Simulation summary

Calculations on a two-atom system of uncharged Tc and Ir in free space (lowest electronic state found, spin-unrestricted) with scalar-relativistic CCSD(T) (remark: less sure, as one determinant describes the pair poorly; unlike r2SCAN's) yield a difference between the numbers of majority- and minority-spin electrons at 1.8 Å of 0.00.
With DFT-r2SCAN, we obtain for an O vacancy filled by one H in amorphous In-Ga-Zn oxide, In:Ga:Zn atomic ratio 1:1:4 (charge 0, with H bonded to Ga at 1.68 Å, Zn at 1.71 Å, Zn at 2.20 Å, and 2.38 Å from the nearest O) (remark: a learned potential made the glass) a Q_B(H) of -0.45 e.
With HSE06 ΔSCF, we obtain for an O atom (bonded to 1 Al at 1.80 Å, 1 Ga at 1.87 Å and 1 In at 2.20 Å; 0.2 Å into the amorphous Al2O3 from the interface) in a stack of all-amorphous Al2O3-on-In3GaZn2O8 stack (remark: atoms' shifts narrowly missed their lab check; one small model of the interface; includes this model's interface dipole) an O 1s chemical shift from the average binding energy in the bulk-like region of the amorphous In3GaZn2O8 of 0.81 eV.
With r²SCAN+rVV10, we obtain for Ir_5 on clean TiN(100) (lowest form found, unreacted with the surface) (remark: this method missed its lab check; a larger cell may hold a lower, longer shape) an energy released per atom when isolated adatoms aggregate into the cluster (positive if exothermic) of 1.14 eV, an adatom detachment energy (one atom, final state an isolated adatom) of 1.37 eV, an E_form per atom (vs. bulk metal) of 1.77 eV, an average binding energy per atom of the supported cluster, free-atom reference (positive = bound) of 5.81 eV and an E_frag (3 + 2 atoms, fragments adsorbed) of 2.29 eV.
Calculations on Si2H6 adsorbed on Mo/Si-terminated tetragonal MoSi2(110) with optB88-vdW//rev-vdW-DF2 (remark: the same calculation in rev-vdW-DF2 missed its lab check on binding energies; an adsorbate has partly split) yield a harmonic ΔG_ads at 200 °C, 10 Pa of -0.65 eV, a harmonic ΔG_ads at 300 °C, 10 Pa of -0.39 eV and a harmonic ΔG_ads at 400 °C, 10 Pa of -0.12 eV.
Calculations on the reaction O-H* + Zr(NMe2)4 → O-Zr(NMe2)3* + HNMe2 (Zr(NMe2)4 = tetrakis(dimethylamido)zirconium) on a-Al2O3 with a surface OH coverage of 7.2 per nm² (1.11 nm² cell, gas at 10 Pa) with transition-state theory on r²SCAN+rVV10 (remark: this method missed its lab check on sticking probabilities; crowded by its periodic images; includes a surface proton's move; one patch of a glass that a learned potential made; the slab has a lower form) yield a log10 of the net rate per site in s⁻¹ at 150 °C, ignoring competing reactions of 4.2, a log10 of the net rate per site in s⁻¹ at 250 °C, ignoring competing reactions of 4.1, a log10 of the net rate per site in s⁻¹ at 350 °C, ignoring competing reactions of 4.1 and a log10 of the net rate per site in s⁻¹ at 450 °C, ignoring competing reactions of 4.1.
Calculations on a free-standing (11-20) film of 8 cation layers cut from wurtzite (P63mc) GaN (bare) with r²SCAN+rVV10 (remark: the same calculation in HSE06 missed its lab check; the k-mesh can miss a band edge) yield an ionisation energy I from bulk E_v (mean of top and bottom faces) of 6.11 eV.
Calculations on a surface Co atom (bonded to 7 Si, and to B of the adsorbate; 0.5 Å below the adsorbate-free surface's top heavy atom) beside reacted BCl3 (split into BCl2 (on Co and Si) and Cl (on Co and Si)) on CoSi2(111) (bare, Si-Co-Si termination) (coverage 0.91 per nm²) with r²SCAN ΔSCF on r²SCAN+rVV10 geometries (remark: its lab check passed, but had no case like this; its calibration, in a metal, may not carry over; other products may be lower) yield a BE(Co 2p3/2) relative to the Fermi edge with single-line experimental calibration of 778.85 eV.
Calculations on the gas-phase reaction PEt3 + HF → PEt2F + C2H6 with CCSD(T)//PBE0-D3(BJ) yield a ΔH_298K for the reaction of -55.3 kJ mol⁻¹.
With r²SCAN+rVV10, we obtain for the etch step (*O)SiCl3 + HCl(g) + H2O(g) → *OH + H2O(g) + SiCl4(g) (HCl breaking the last Si-O back bond, with H2O as the proton's relay; once the site has reacted with 2 HCl) on amorphous SiO2 with 4.1 OH per nm² (at the Si that starts bonded to O at 1.61, Cl at 2.01, Cl at 2.03 and Cl at 2.04 Å, whose 1.61 Å bond breaks, 1.45 nm² cell) (remark: a proton is already shared or passed in the adsorbed state; one patch of a glass that a learned potential made; one site of one small amorphous model; the surface is metastable, as it has a lower form) a change in zero-point energy from the adsorbed reactant to the transition state of 0.05 eV and a ZPE contribution to E_coads of both molecules before reaction of 0.19 eV.
Calculations on an O atom (bonded to 1 In, 1 Ga and 1 Zn; 2.82 Å from the defect) at interstitial H (charge +1; as a hydroxyl; nearest metals In at 2.5 Å, In at 2.7 Å, In at 2.7 Å, Ga at 2.7 Å and Ga at 2.8 Å) in amorphous form of InGaZnO4 with DFT-r2SCAN (remark: not checked against measurements; a learned potential made the glass; without the cell's charged background, about 0.2 eV higher per unit of positive charge; with the core hole its sign may differ) yield an O 1s BE shift (initial state only) vs. mean O BE of the defect-free film of -0.32 eV and a ΔE_B(O 1s, initial state) with respect to the same site in the defect-free cell of 0.07 eV.
Calculations on a Mg interstitial in zinc-blende boron phosphide (charge +2, no free-carrier scattering) with r²SCAN + T-matrix and Boltzmann transport (remark: this method missed its lab check on dopants that give free carriers) yield a critical defect concentration for a 10% drop in κ_L at 300 K of 7.1e+18 cm^-3 and a critical defect concentration for a 50% drop in κ_L at 300 K of 1.1e+20 cm^-3.